First-principles data

1. HfZrNbN3 in Imm2, no. 44: PBEsol formation energy -1.74 eV/atom
2. CaMnAsBr in Pmm2, no. 25: PBEsol (remark: not the ground state) formation energy -0.64 eV/atom
3. Sc2RuAlO6 in P4/mmm, no. 123: PBEsol formation energy -2.22 eV/atom
4. B2NSb in P-6m2, no. 187: PET-OMat-S (machine-learned potential) (remark: doubtful: it includes the strain energy of another functional's geometry) formation energy 1.63 eV/atom
5. GeBi2Sb2S7 in P3m1, no. 156: rev-vdW-DF2 formation energy -0.40 eV/atom
6. CdZnHf2O6 in R3: MACE-MPA-0 (machine-learned potential) formation energy -2.71 eV/atom
7. Sc4GaN5 in R-3m, no. 166: PBE formation energy -1.52 eV/atom
8. TiPtNi2Si4 in Pm: r2SCAN (remark: doubtful: it includes the strain energy of another functional's geometry) formation energy -0.41 eV/atom
9. CaScNH2 in P-6m2, no. 187: rev-vdW-DF2 formation energy -0.53 eV/atom
10. SrCaPd4As4 in C2/m, no. 12: SevenNet-0 (machine-learned potential) formation energy -0.77 eV/atom
11. TiVGe4 in F222, no. 22: r2SCAN formation energy -0.24 eV/atom
12. Hf2NbCN2 in I4mm, no. 107: PET-OMat-S (machine-learned potential) formation energy -1.31 eV/atom
13. GaScBN3 in P3m1: revPBE (remark: doubtful: it includes the strain energy of another functional's geometry) formation energy -0.41 eV/atom
14. LaLuO3 in I4/mcm, no. 140: vdW-DF-cx formation energy -3.70 eV/atom
15. Mg2SiMoO7 in Cm, no. 8: PBEsol formation energy -2.58 eV/atom
16. PbSiCSn in P3m1, no. 156: PBEsol formation energy 0.53 eV/atom
17. As3InS3Se3 in R3m, no. 160: PBE+D3(BJ) formation energy -0.23 eV/atom
18. Pt5Co3Al8 in Pmmm, no. 47: r2SCAN (remark: doubtful: it includes the strain energy of another functional's geometry) formation energy -0.86 eV/atom
19. L10 MnPd in P4/mmm: r2SCAN (remark: not the ground state; doubtful: it includes the strain energy of another functional's geometry) formation energy -0.49 eV/atom
20. Ga3Pb in Pm-3m, no. 221: PET-OMat-S (machine-learned potential) formation energy 0.10 eV/atom
21. Pt2NiCu3 in P-3m1, no. 164: LDA (remark: doubtful: it includes the strain energy of another functional's geometry) formation energy 0.02 eV/atom
22. IrCoNiSi6 in Imm2, no. 44: PBE formation energy -0.46 eV/atom
23. CrNbTe4 in Cmmm, no. 65: PBEsol formation energy -0.11 eV/atom
24. In2SSe2 in P-3m1, no. 164: PBE+D3(BJ) formation energy -0.52 eV/atom